Computed values

According to r2SCAN+rVV10, the β-Si3N4(10-10) surface with NH2 and NH densities of 4.5 and 4.5 per nm², after 4.5 HF per nm² were adsorbed (surface unit cell of 1.32 nm²) has a shift of the vacuum level from the unmodified surface (against the potential deep in the slab) of 0.28 eV.
At the r2SCAN+rVV10 level, Ge(110):H (one H per top Ge atom) after 2.2 nm⁻² of the H is displaced by Br (surface unit cell of 1.36 nm²) (remark: this method missed its lab check on level shifts) shows a shift of the vacuum level from the unmodified surface (against the potential deep in the slab) of 0.65 eV.